Simulation summary

PBEsol gives trigonal WMoN2 [#164] an a of 2.832 Å, a unit-cell parameter c of 5.694 Å, a D_calc of 12.92 g/cm³, a mean distance to the closest neighbouring atom of 2.166 Å, a minimum first-shell distance around N of 2.164 Å and a longest N bond length in the first coordination shell of 2.172 Å.